formula	space group	system	functional	remark	maximum zone-center phonon frequency (no LO-TO splitting) [1/cm]
CaLaPd2As2	P-3m1	-	PET-OMat-S (machine-learned potential)	without LO-TO splitting	209
MgMnCo2	P4/mmm	-2.25% biaxial strain in the (001) plane, other dimensions held	PET-OMat-S (machine-learned potential)	without LO-TO splitting	325
Al2Si4Ta3	C2	-	PET-MAD-S 1.6 (machine-learned potential)	without LO-TO splitting	385
Al4AsP2Sb	R3m	+1.5% isotropic strain within the (0001) plane	DFT-PBEsol	without LO-TO splitting	425
Cs2FrO4Ta	I-42m	-	HISS	without LO-TO splitting	866
AlAsInP	P-4m2	-	DFT (r2SCAN)	without LO-TO splitting	411
lead metasilicate	Pm-3m	under biaxial strain of -4.5% in the (001) plane, other dimensions fixed	DFT-PBEsol	without LO-TO splitting	741
Cd2HgSTe2	Imm2	-	Stillinger-Weber (force field)	without LO-TO splitting	343